Compound & Symmetry & Functional & Energy relative to the Pmc21 order [meV/atom] \\
\hline
MgZnO$_2$ & P3m1, trigonal & rigid-ion Morse (force field) & 1.282 \\